compound; symmetry; system; experimental value; theory; remark; result
NbMo2O3(110) surface; P4/mmm; -; -; PBEsol; -; electron work function 3.08 eV
Co48Si23C; Pm; -; -; r2SCAN; -; "theoretical density 7.73 g/cm³; energy relative to competing phases 35 meV per atom; cohesive energy (E_coh) 5.02 eV/atom; Fermi-level density of states 0.45 per eV per atom"
MgAlBO4; P21/m; -; MgAlBO4 (sinhalite, Pnma): density = 3.48 g/cm³ (single crystal, natural gem, some iron); r2SCAN; -; "theoretical density 3.48 g/cm³; energy relative to competing phases 25 meV per atom; cohesive energy (E_coh) 6.27 eV/atom"
Bi2(SO3)(SO4)2; Cc; -; -; r2SCAN; -; mean atomic volume 14.9 Å³/atom
Ca2PbZrO6(01-12) surface; R3; -; -; r2SCAN; -; surface energy 1.05 J m⁻²
ScAl4N5; R3m; -; -; r2SCAN; -; "shear modulus of elasticity 115 GPa; Young modulus 288 GPa"
ScMnP; P4/nmm; -; -; r2SCAN; -; theoretical energy gap 0.00 eV
TiVO4; I41md; -; -; r2SCAN+U; -; energy relative to competing phases 21 meV per atom
BiIn2O3F3; Pbcm; -; -; r2SCAN+rVV10; -; theoretical energy gap 2.53 eV
tetragonal tin(II) oxide(001) surface; -; -; SnO (P4/nmm): ionisation energy = 4.65 eV (film, p-type, measured in air, photoelectron spectroscopy in air); r2SCAN; -; IP 4.51 eV
Co2Ni5Ga4Sb4(01-111) surface; R-3m; -; -; r2SCAN; on (0 1 −1 11), next to Co; "r2SCAN activation energy for CH4 dissociation from the gas phase 0.58 eV; CH4 dissociation TS energy (r2SCAN) 0.58 eV; DFT-r2SCAN energy of side-by-side CH4 dissociation products 0.33 eV"
Zn3BeO4; I-42m; -; -; DD-RSH-CAM with spin-orbit coupling; -; offset of the lowest direct gap above the band gap calculated with DD-RSH-CAM 0.00 eV
Mg3CdO4; Cmmm; -; -; r2SCAN; -; mean atomic volume 10.3 Å³/atom
TaNi2Cu; C2/m; -; -; r2SCAN; -; mean atomic volume 12.6 Å³/atom
Mg8Hg7TcSe8S8; R3m; -; -; r2SCAN+rVV10; -; formation energy -0.83 eV/atom
Bi12RhTa2ReO28; P1; -; -; HSE06; -; "theoretical band gap including spin-orbit coupling 1.94 eV; theoretical density 9.09 g/cm³; energy relative to competing phases 38 meV per atom"
Rb2ZnSiO4; I-4; -; -; r2SCAN+rVV10; -; mean atomic volume 15.3 Å³/atom
VW4Ge3; I4/mcm; -; -; r2SCAN; -; mean atomic volume 14.7 Å³/atom
Sr8CuNiFe2Ge4O24; P4mm; (001) surface; -; r2SCAN; -; surface energy 0.99 J m⁻²
Nb4Al(013) surface; Fmmm; -; -; r2SCAN; -; surface energy 2.33 J m⁻²
In4As3Se; I-42m; -; -; r2SCAN+rVV10; -; mean atomic volume 29.5 Å³/atom
Ac3O3(BO3); Cmc21; -; -; r2SCAN; -; magnetic moment per atom 0.00 Bohr magnetons per atom
VNiPt; Imm2; no spin; -; r2SCAN; -; formation energy -0.45 eV/atom
PaPdGa5; P4/mmm; -; -; r2SCAN; -; "shear modulus of elasticity 67 GPa; Young modulus 166 GPa"